Crystal	Symmetry	System	Method	Result
Ag1 Ba1 La2	P4mm	-	r2SCAN meta-GGA	(ρλ)_ab 18.50 10⁻¹⁶ Ω m²; c-axis resistivity scaling figure of merit (ρ$_{0λ}$) 17.80 10⁻¹⁶ Ω m²
PtPd2	P-3m1	-	DFT (PBEsol)	(ρλ)_ab 4.255 10⁻¹⁶ Ω m²; c-axis resistivity scaling figure of merit (ρ$_{0λ}$) 4.603 10⁻¹⁶ Ω m²
Ge1 Ta1	P-6m2	-	r2SCAN meta-GGA	(ρλ)_ab 11.71 10⁻¹⁶ Ω m²; c-axis resistivity scaling figure of merit (ρ$_{0λ}$) 12.52 10⁻¹⁶ Ω m²
Ba2YS3	P-3m1	-	DFT (PBEsol)	(ρλ)_ab 23.43 10⁻¹⁶ Ω m²; c-axis resistivity scaling figure of merit (ρ$_{0λ}$) 80.45 10⁻¹⁶ Ω m²; Poisson's ratio from the Hill-averaged bulk and shear moduli 0.261; v$_{L}$ (polycrystal) 4.791 km s⁻¹; v$_{t}$ (polycrystal) 2.726 km s⁻¹; Debye temperature (elastic) 301.1 K
Mo2VRh	P4/mmm	-	r2SCAN meta-GGA	(ρλ)_ab 7.742 10⁻¹⁶ Ω m²; c-axis resistivity scaling figure of merit (ρ$_{0λ}$) 8.240 10⁻¹⁶ Ω m²
hexagonal close-packed Mg	-	-	MS-B86bl	(ρλ)_ab 11.09 10⁻¹⁶ Ω m²; c-axis resistivity scaling figure of merit (ρ$_{0λ}$) 9.185 10⁻¹⁶ Ω m²
Cu1 Nb2 Pt1	I4/mmm	-	r2SCAN meta-GGA	(ρλ)_ab 6.843 10⁻¹⁶ Ω m²; c-axis resistivity scaling figure of merit (ρ$_{0λ}$) 12.84 10⁻¹⁶ Ω m²
Ru2 Sb1 Zr1	P4/mmm	-	r2SCAN meta-GGA	(ρλ)_ab 35.07 10⁻¹⁶ Ω m²; c-axis resistivity scaling figure of merit (ρ$_{0λ}$) 10.76 10⁻¹⁶ Ω m²
Mo1 Ni1 Ti1	I4mm	-	r2SCAN meta-GGA	(ρλ)_ab 10.25 10⁻¹⁶ Ω m²; c-axis resistivity scaling figure of merit (ρ$_{0λ}$) 16.53 10⁻¹⁶ Ω m²
bcc Ta	-	under uniaxial strain of -1% in the [001] direction	AM05	(ρλ)_ab 4.295 10⁻¹⁶ Ω m²; c-axis resistivity scaling figure of merit (ρ$_{0λ}$) 4.101 10⁻¹⁶ Ω m²
C1 Si3	P3m1	-	GAM	(ρλ)_ab 34.09 10⁻¹⁶ Ω m²; c-axis resistivity scaling figure of merit (ρ$_{0λ}$) 61.77 10⁻¹⁶ Ω m²
Ag1 Nb1 Zn2	P4/mmm	at the lattice parameters of NbAu$_{2}$Ag	r2SCAN meta-GGA	(ρλ)_ab 11.39 10⁻¹⁶ Ω m²; c-axis resistivity scaling figure of merit (ρ$_{0λ}$) 17.38 10⁻¹⁶ Ω m²